At the PBEsol level, the (11-20) surface of NbWMo (space group P3m1) (4.5 Å film) shows a mean distance to the nearest neighbour of 2.573 Å, a distance between the film's outermost nuclei of 2.322 Å and a shortest distance between two atoms of 2.543 Å.